{"formula": "NiMoHf2", "sg": "Fm-3m", "xc": "r2SCAN meta-GGA", "C_abs/V of a small sphere in water (400–700 nm) [μm²/μm³]": 15, "C_abs/V of a small sphere in water (700–1350 nm) [μm²/μm³]": 3.6}